With transition-state theory on HSE06-D3(BJ)//r2SCAN+rVV10, we obtain for the reaction [C6H6N]* + HfCl4 → Cl* + [C6H6N]HfCl3 at a full inhibitor layer of aniline (bound by aniline + NH2* → C6H6N* + NH3; 3.8 per nm²) on monoclinic HfO2(001) (aminated, bridging NH2: 3.8 nm⁻², bridging OH: 3.8 nm⁻²) (10 Pa gas pressure, 1.06 nm² cell) (remark: not checked against measurements; in the adsorbed product the ligand only bridges to the surface; no saddle was found; the products lie above the transition state; the slab has a lower form; with estimated vibrations) a log10(net TOF / s⁻¹) at 150 °C, without competing reactions of -7.8, a log10(net TOF / s⁻¹) at 250 °C, without competing reactions of -5.9 and a log10(net TOF / s⁻¹) at 350 °C, without competing reactions of -4.1. Calculations on the reaction N-H* + HfCp(NMe2)3 → N-Hf(NMe2)3* + CpH (HfCp(NMe2)3 = (cyclopentadienyl)tris(dimethylamido)hafnium) on NH/TiN(111) (1 ML, adsorbed at the next-layer N sites) (10 Pa gas pressure, 0.93 nm² cell) with transition-state theory on r2SCAN+rVV10 (remark: this method missed its lab check on sticking probabilities; crowded by its periodic images; with estimated vibrations) yield a log10(net TOF / s⁻¹) at 150 °C, without competing reactions of -22.0, a log10(net TOF / s⁻¹) at 250 °C, without competing reactions of -18.8, a log10(net TOF / s⁻¹) at 350 °C, without competing reactions of -16.7 and a log10(net TOF / s⁻¹) at 450 °C, without competing reactions of -15.1.